Calculated properties

SevenNet-0 (machine-learned potential) predicts that the neutral V_{Ni} defect (14-fold site) in tetragonal SrNi6P2 in #123 (36-atom cell, μ_i = μ_i(pure element)) has a formation enthalpy of 1.2 eV.

r2SCAN predicts that the neutral Au_{i} defect in monoclinic NbAu2Ag in #8 (36-atom cell, μ_i = μ_i(pure element)) has a formation enthalpy of 3.6 eV.

SCAN+rVV10 predicts that the neutral Sn_{Ge} defect (site 3 of 3) in rhombohedral ordered Sn0.25Ge0.75 in #166 (Ge-rich limit, 32-atom supercell) (remark: doubtful: it includes the strain energy of another functional's geometry) has a formation enthalpy of 0.1 eV.

LDA predicts that the neutral V_{H} defect in monoclinic HgC4N2H4Br2 in #12 (26-atom cell, μ_i = μ_i(pure element)) (remark: doubtful: it includes the strain energy of another functional's geometry) has a formation enthalpy of 3.0 eV.

MS-PBEl gives the neutral V_{Te} defect (next to 2 Cd and 2 Zn) in orthorhombic CdZn2Te3 in #20 (24-atom cell, μ_i = μ_i(pure element)) (remark: doubtful: it includes the strain energy of another functional's geometry) a formation enthalpy of 2.5 eV.

r2SCAN+SOC predicts that the neutral Pt_{Ga} defect (site 2 of 3) in tetragonal Ca2PtZn3Ga4 in #115 (30-atom cell, μ_i = μ_i(pure element)) (remark: doubtful: it includes the strain energy of another functional's geometry) has a formation enthalpy of -1.0 eV.

TM predicts that the neutral Fe_{Ge} defect in trigonal Hf6FeGe2 in #157 (27-atom cell, μ_i = μ_i(pure element)) (remark: doubtful: it includes the strain energy of another functional's geometry) has a formation enthalpy of 2.5 eV.

LDA predicts that the neutral Al_{Ga} defect in a sheet of GaAlSe3 (30-atom cell, μ_i = μ_i(pure element)) (remark: doubtful: it includes the strain energy of another functional's geometry) has a formation enthalpy of -0.7 eV.